Computed values

When the reaction OH* + CF3COOH → O2CCF3* + H2O on amorphous SiO₂ with 4.1×10¹⁴ OH/cm² (slab cell with a surface area of 1.45 nm²) is calculated with ωB97M-V//r²SCAN+rVV10 with a CCSD(T) cluster correction (remark: r2SCAN+rVV10 missed its lab check on barriers; one patch of a glass that a learned potential made; the slab has a lower form), the apparent barrier (transition state vs. separated reactants) is 0.27 eV.

We ran r²SCAN on r²SCAN+rVV10 geometries on the reaction Si-N + H2O → Si-OH + H-N of one molecule with one Si-N bond in Si₂N₂O glass (3-bond average, typical sites) (remark: barely checked against measurements; a learned potential made the glass; probably about 0.2 eV too low, to judge by coupled cluster on molecules; at some sites the attacked bond doesn't fully break) and found that its E(TS) − E(free molecule) − E(empty glass) is 2.55 eV.

We ran RPBE//r²SCAN+rVV10 on the etch step (*Si)SiCl3 + Cl(g) → *Si• + SiCl4(g) (Cl• breaking the last Si-Si back bond; once the site has reacted with 2 HCl) on H-terminated Si(100)-(2×1), one H per dimer atom (A = 1.18 nm² per surface cell) (remark: r2SCAN+rVV10 missed its lab check on barriers; a barrierless path may exist; its electronic state is in doubt; semilocal DFT tends to lower or remove radicals' barriers; the saddle covers only a later part of the step; without the halogen atom's spin-orbit coupling) and found that its energy of the transition state relative to the isolated reactants is -0.65 eV.

We ran optB88-vdW//r²SCAN+rVV10 on the reaction HfCp(NMe2)3 → C11H22HfN3* + H* (by C-H scission; HfCp(NMe2)3 = (cyclopentadienyl)tris(dimethylamido)hafnium) at a full inhibitor layer of (dimethylamino)trimethylsilane (bound by SiMe3(NMe2) → SiC5H14N* + ½ H2; 2.0 per nm²) on W(110) (clean surface) (slab cell with a surface area of 1.48 nm²) (remark: not checked against measurements; the inhibitors move aside, over an unknown barrier) and found that its apparent barrier (transition state vs. separated reactants) is 0.47 eV, its surface reaction barrier starting from the adsorbed state is 1.38 eV, its ETS(inhibited) − ETS(uninhibited), each at its best site is 2.99 eV and its energy of the adsorbed products relative to the separated reactants is -0.42 eV.

When the reaction Hf(NMe2)4 → HfC8H24N4(H2)* (in which the surface's O-H bond parts, with what it took from the surface in brackets; Hf(NMe2)4 = tetrakis(dimethylamido)hafnium) at a full inhibitor layer of (dimethylamino)trimethylsilane (bound by SiMe3(NMe2) + H* → SiC3H9* + C2H7N; 2.7 per nm²) on amorphous WO3 with 4.1 OH per nm² (a model of tungsten's native oxide) (1.46 nm² cell) is calculated with r²SCAN+rVV10 (remark: not checked against measurements; a higher saddle may lie on the way; from a constrained structure, not a true saddle; one patch of a glass that a learned potential made), the apparent barrier (transition state vs. separated reactants) is 2.04 eV and the surface reaction barrier starting from the adsorbed state is 2.71 eV.

We ran r²SCAN+rVV10 on the reaction Hf(OiPr)4 → C12H27HfO4* + H* (by C-H scission; Hf(OiPr)4 = tetraisopropoxohafnium) at a full inhibitor layer of acetylacetone (enol) (bound by Hacac → C5H7O2* + ½ H2; 2.7 per nm²) on Cu(111) (clean surface) (slab cell with a surface area of 1.48 nm²) (remark: not checked against measurements; an unconfirmed saddle; the inhibitors move aside, over an unknown barrier) and found that its apparent barrier (transition state vs. separated reactants) is 0.05 eV, its surface reaction barrier starting from the adsorbed state is 1.04 eV and its ETS(inhibited) − ETS(uninhibited), each at its best site is 1.07 eV.

We ran r²SCAN+rVV10 on the reaction Mo(PhEt)2 → Mo(PhEt)* + PhEt* (Mo(PhEt)2 = bis(ethylbenzene)molybdenum) on bare Mo(110) (1.12 nm² cell) (remark: this method missed its lab check on barriers; a higher saddle may lie on the way; a structure isn't fully relaxed; crowded by its periodic images; the saddle may be that of another motion) and found that its apparent barrier (transition state vs. separated reactants) is -3.26 eV.

We ran rev-vdW-DF2//r²SCAN+rVV10 on the reaction [C5H7O2]* + MoOF4 → F* + [C5H7O2]MoOF3* at a full inhibitor layer of acetylacetone (enol) (bound by Hacac + OH* → C5H7O2* + H2O; 3.6 per nm²), less one molecule per cell, on amorphous Al2O3 with 7.2 OH per nm² (1.11 nm² cell) (remark: not checked against measurements; one patch of a glass that a learned potential made; the slab has a lower form) and found that its apparent barrier (transition state vs. separated reactants) is 0.80 eV, its surface reaction barrier starting from the adsorbed state is 1.78 eV and its energy of the adsorbed products relative to the separated reactants is 0.21 eV.